monoclinic Mn11W3N14 in C2 | DFT-r2SCAN | largest atomic moment 3.69 μB | magnetisation 0.00 T | size of the spin polarisation at Fermi level 0.00 % | lead of parallel spins over the best other order -345 meV per magnetic atom
tetragonal Fe3Al2 in I4_1/amd | DFT-r2SCAN | energy above competing phases 50 meV/atom | states at Fermi level 0.43 per eV per atom
(110)-oriented cubic Mn4B6O12Te surface in I-43m | r2SCAN+U | surface energy 0.9 J/m²
Heusler Fe2TiSi | DFT-r2SCAN | density 6.93 g/cm³ | energy above competing phases -37 meV/atom | cohesive energy 5.20 eV/atom
cubic Nb15Fe16Sb16 in I-43m | DFT-r2SCAN | formation energy -0.2 eV per atom
rhombohedral SrCdInSb2 in R-3m | r2SCAN+rVV10 | shear modulus 22 GPa | Young's modulus 57 GPa
orthorhombic Al2TeS4 in Pnnm | the learned potential PET-MAD, at its own relaxed structure and not DFT's | volume in a learned potential, at its own relaxed structure 23.71 Å³ per atom | formation energy in a learned potential, at its own relaxed structures -0.835 eV per atom | energy above rivals in a learned potential, at its own relaxed structures 54 meV per atom
(111)-oriented cubic Cu2P surface in Fm-3m | r2SCAN+rVV10 | work function 5.0 eV
CuBO3 in Pmma | r2SCAN+U+rVV10 | shear modulus 55 GPa | Young's modulus 138 GPa
Au5BO4 in P2/c, no spin | DFT-r2SCAN | calculated band gap 0.0 eV
monoclinic YCr2ZrO6 in P2_1 | DFT-r2SCAN | bulk modulus 202 GPa
PdSiTeO6 in P312 | DFT-r2SCAN | volume 11 Å³ per atom
triclinic FeScAlCrTe6 in P-1 | r2SCAN+rVV10 | volume 30 Å³ per atom
(111)-oriented Heusler Co2HfAl surface | DFT-r2SCAN | surface energy 2.7 J/m²
rhombohedral Mn3RuSi4 in R3 | DFT-r2SCAN | shear modulus 108 GPa | Young's modulus 271 GPa
tetragonal Cu2SnO4 in I4_1/amd | r2SCAN+U | formation energy -1.2 eV per atom